Calculated properties

Q: What does HSE06 hybrid DFT give for CrAlF6(11-20) surface (No. 148) (12.4 Å thick film)?
A: The magnetic moment is 0.4 Bohr magnetons per atom.